{"formula": "Co(CO)4 on Co/Si-terminated CoSi(100) in the presence of preadsorbed chlorine (6.8 × 10¹⁴ atoms/cm²)", "case": "supercell area of 1.17 nm²", "xc": "optB88-vdW//rev-vdW-DF2", "remark": "the same calculation in rev-vdW-DF2 missed its lab check on clean surfaces; the surface itself rearranges; the layer rearranges into a higher form than its reference, and a lower one may exist; a pose with a barely broken bond is lower; an adsorbed state may be short-lived; it may split as it lands", "binding energy to the surface (negative if bound) [eV]": -1.43}
{"formula": "interstitial hydrogen near the interfaces of a ZrO2/SiO2 bilayer dielectric on Si(001)", "case": "1.4 Å into the amorphous SiO2 from interface 2, the first interface of SiO2 with ZrO2, bonded to 1 O at charge +1, bonded to 3 Zr at charge -1, Fermi level at the VBM of Si, against H2 molecules", "xc": "r2SCAN", "remark": "one site in one model; not checked against measurements", "E^f (q = +1) [eV]": 0.10}
{"formula": "gaseous SnCl2(NH2)2", "case": "name: diamidodichlorotin", "xc": "binary-encounter-Bethe (BEB) theory on G0W0 levels//ωB97X-D3(BJ)", "remark": "this method missed its lab check", "peak electron-impact TICS [Å²]": 15.8}
{"formula": "O vacancy with added 2 H near the interface of Hf0.5Zr0.5O2/SiO2 on Si(001)", "case": "0.1 Å into the amorphous SiO2 from interface 2, the first interface of SiO2 with Hf0.5Zr0.5O2", "xc": "HSE06", "remark": "one site in one model; this method missed its lab check", "E(+2/0) − E_V, with E_V of Si [eV]": 0.37}